First-principles data

Ni substituting for Si at the (011) twin boundary in C54 TiSi2, 0.88 solute atoms per nm², with a the shortest axis and c the longest by r²SCAN → shortest Ni-Si distance 2.24 Å, shortest Ni-Ti distance 2.53 Å, Bader charge of the Ni solute -0.63 e, expansion normal to the boundary, relative to the clean one 0.00 Å